According to ωB97M-V/SMD//B3LYP-D4, the aqueous cleavage of the Sb-O bond of Sb(OH)2-OSb(OH)2 (a cluster model of the native oxide of a III-V compound of Sb) by water (3 further explicit waters, in pure water, associative path) (remark: this method missed its lab check) has a Δ‡G at 25 °C (greatest increase from the reactants or any preceding local minimum) of 78.4 kJ mol⁻¹ and a per-bond log10 TST rate (rate in s⁻¹) in water alone at T = 25 °C of -0.9. According to ωB97M-V/C-PCM//B3LYP-D4, HF2⁻-mediated Si–O bond scission in the SiO2 model cluster SiF3-OSi(OH)3 in water (3 extra explicit H2O, [etchant] = 1 M, associative alternative to the lowest pathway found) (remark: this method missed its lab check) has a Δ‡G at 25 °C (greatest increase from the reactants or any preceding local minimum) of 25.0 kJ mol⁻¹. According to ωB97M-V/C-PCM//B3LYP-D4, the reaction of H3PO4 with Ga(OH)2(H2O)–AsH2 (model compound for GaAs) that cleaves the Ga–As linkage in aqueous solution (pathway with the entering group first bound to the metal, at 1 M etchant with 4 more explicit waters) (remark: this method missed its lab check; the metal has fewer neighbors than in many solids, so may react far more easily than its film; the metal may hold too few waters; ωB97M-V's barriers on metals are below measured ones) has a Δ‡G at 25 °C (greatest increase from the reactants or any preceding local minimum) of 106.1 kJ mol⁻¹ and a base-10 logarithm of the per-bond Eyring rate in s⁻¹ at 25 °C and an etchant concentration of 1 mol L⁻¹ of -5.8. At the ωB97M-V/C-PCM//B3LYP-D4 level, the aqueous cleavage of the Si-O bond of Si(OH)3-OB(OH)2 (a cluster model of borosilicate glass) by F⁻ (3 further explicit waters, etchant at 1 mol/L, associative path) (remark: this method missed its lab check) shows a Δ‡G at 25 °C (greatest increase from the reactants or any preceding local minimum) of 41.2 kJ mol⁻¹ and a base-10 logarithm of the per-bond Eyring rate in s⁻¹ at 25 °C and an etchant concentration of 1 mol L⁻¹ of 5.6. According to ωB97M-V/SMD//B3LYP-D4, silicon–carbon bond rupture by HF together with a second HF in water for the SiF3–CH3 cluster representing a low-k organosilicate (1 M pre-complexed etchant, +3 explicit H2O, associative route) (remark: this method missed its lab check) has a Δ‡G at 25 °C (greatest increase from the reactants or any preceding local minimum) of 141.2 kJ mol⁻¹ and a log10(k_Eyring/s⁻¹) per bond at 25 °C with 1 mol/L pre-associated etchant of -11.9. According to LC-ωPBE-D3(BJ)/SMD//B3LYP-D4, Ge-H bond breaking in Ge(OH)3-H (etch species: OH⁻, solvent: water) (3 added explicit waters, c(etchant) = 1 mol/L, along the associative path) (remark: this method missed its lab check; ωB97M-V's barriers for Ge and SiGe are far above those from measured etch rates) has a Δ‡G at 25 °C (greatest increase from the reactants or any preceding local minimum) of 100.8 kJ mol⁻¹ and a base-10 logarithm of the per-bond Eyring rate in s⁻¹ at 25 °C and an etchant concentration of 1 mol L⁻¹ of -4.9. At the ωB97M-V/SMD//B3LYP-D4 level, the aqueous cleavage of the Hf-O bond of Hf(OH)3-OHf(OH)3 (a cluster model of HfO2) by two HF (3 further explicit waters, etchant at 1 mol/L, its parts already together, an alternative to the lowest path found, a path on which the metal first binds the new group) (remark: this method missed its lab check; the metal has fewer neighbors than in many solids, so may react far more easily than its film; the metal may hold too few waters; ωB97M-V's barriers on metals are below measured ones; forms with a further bridge, which can be much lower, were left out) shows a Δ‡G at 25 °C (greatest increase from the reactants or any preceding local minimum) of 65.1 kJ mol⁻¹. At the LC-ωPBE-D3(BJ)/SMD//B3LYP-D4 level, the reaction of HF with TiF3–OTi(OH)3 (model compound for TiO2) that cleaves the Ti–O linkage in aqueous solution (3 additional explicit water molecules, 1 M etchant, alternative to the lowest pathway found, incoming group binds to the metal first) (remark: this method missed its lab check; the metal has fewer neighbors than in many solids, so may react far more easily than its film; the metal may hold too few waters; ωB97M-V's barriers on metals are below measured ones; forms with a further bridge, which can be much lower, were left out) shows a Δ‡G at 25 °C (greatest increase from the reactants or any preceding local minimum) of 45.0 kJ mol⁻¹. At the PBE0-D3(BJ)/SMD//B3LYP-D4 level, the aqueous silicon nitride etch step in which water breaks the Si-N bond of the model cluster Si(NH2)3-N(SiH3)2 with the help of F⁻ (3 added explicit waters, c(etchant) = 1 mol/L, along the associative path) (remark: this method missed its lab check; ωB97M-V's Si-N barriers are far below those from measured etch rates) shows a Δ‡G at 25 °C (greatest increase from the reactants or any preceding local minimum) of 84.6 kJ mol⁻¹ and a base-10 logarithm of the per-bond Eyring rate in s⁻¹ at 25 °C and an etchant concentration of 1 mol L⁻¹ of -2.0. At the r2SCAN-D4/SMD//B3LYP-D4 level, the attack of aqueous HF on SiH(GeH3)F–H (molecular model of SiGe) with Si–H bond rupture (3 added explicit waters, c(etchant) = 1 mol/L, along the associative path) (remark: this method missed its lab check) shows a Δ‡G at 25 °C (greatest increase from the reactants or any preceding local minimum) of 45.0 kJ mol⁻¹ and a base-10 logarithm of the per-bond Eyring rate in s⁻¹ at 25 °C and an etchant concentration of 1 mol L⁻¹ of 4.9. According to ωB97M-V/SMD//B3LYP-D4, Ge–H bond scission by OH⁻(aq) in the SiGe model cluster Ge(SiH3)3–H (3 extra explicit H2O, [etchant] = 1 M, direct route, no adduct) (remark: this method missed its lab check; ωB97M-V's barriers for Ge and SiGe are far above those from measured etch rates) has a Δ‡G at 25 °C (greatest increase from the reactants or any preceding local minimum) of 125.5 kJ mol⁻¹, a base-10 logarithm of the per-bond Eyring rate in s⁻¹ at 25 °C and an etchant concentration of 1 mol L⁻¹ of -9.2 and a log_10 of the per-bond second-order Eyring rate constant (M⁻¹ s⁻¹) at 25 °C in the dilute limit of -9.2. At the PBE0-D3(BJ)/SMD//B3LYP-D4 level, the aqueous cleavage of the Si-N bond of Si(NH2)2F-NHSiH3 (a cluster model of silicon nitride) by acid hydrolysis with H3O⁺ (3 further explicit waters, etchant at 1 mol/L, associative path) (remark: this method missed its lab check; probably overstates the barrier, as another protonated group would leave first; ωB97M-V's Si-N barriers are far below those from measured etch rates) shows a Δ‡G at 25 °C (greatest increase from the reactants or any preceding local minimum) of 30.3 kJ mol⁻¹ and a base-10 logarithm of the per-bond Eyring rate in s⁻¹ at 25 °C and an etchant concentration of 1 mol L⁻¹ of 7.5. According to PBE0-D3(BJ)/SMD//B3LYP-D4, the aqueous cleavage of the Si-H bond of Si(SiH3)(NH2)(OH)-H (a cluster model of silicon with nitrogen) by F⁻ (3 further explicit waters, etchant at 1 mol/L, associative path) (remark: this method missed its lab check) has a Δ‡G at 25 °C (greatest increase from the reactants or any preceding local minimum) of 70.6 kJ mol⁻¹ and a base-10 logarithm of the per-bond Eyring rate in s⁻¹ at 25 °C and an etchant concentration of 1 mol L⁻¹ of 0.4. According to ωB97M-V/C-PCM//B3LYP-D4, the oxidation of the Si–H bond in the silicon cluster model SiH(SiH3)2–H by ClO⁻ in aqueous solution (microsolvated by 3 additional H2O, c(etchant) = 1 mol/L, oxidation in multiple steps) (remark: this method missed its lab check) has a Δ‡G at 25 °C (greatest increase from the reactants or any preceding local minimum) of 93.4 kJ mol⁻¹ and a base-10 logarithm of the per-bond Eyring rate in s⁻¹ at 25 °C and an etchant concentration of 1 mol L⁻¹ of -3.6. According to LC-ωPBE-D3(BJ)/SMD//B3LYP-D4, the aqueous cleavage of the In-O bond of In(OH)2(H2O)-OIn(OH)2(H2O) (a cluster model of In2O3) by HO2⁻ (keeping its O-O bond) (3 further explicit waters, etchant at 1 mol/L, a path on which the metal first binds the new group) (remark: this method missed its lab check; the metal has fewer neighbors than in many solids, so may react far more easily than its film; the metal may hold too few waters; ωB97M-V's barriers on metals are below measured ones; forms with a further bridge, which can be much lower, were left out) has a Δ‡G at 25 °C (greatest increase from the reactants or any preceding local minimum) of 37.0 kJ mol⁻¹ and a base-10 logarithm of the per-bond Eyring rate in s⁻¹ at 25 °C and an etchant concentration of 1 mol L⁻¹ of 6.3. According to PBE0-D3(BJ)/SMD//B3LYP-D4, the reaction of HF with SiF3–OSi(OH)F2 (model compound for SiO2) that cleaves the Si–O linkage in aqueous solution (3 added explicit waters, c(etchant) = 1 mol/L, along the associative path) (remark: this method missed its lab check) has a Δ‡G at 25 °C (greatest increase from the reactants or any preceding local minimum) of 24.3 kJ mol⁻¹ and a base-10 logarithm of the per-bond Eyring rate in s⁻¹ at 25 °C and an etchant concentration of 1 mol L⁻¹ of 8.5.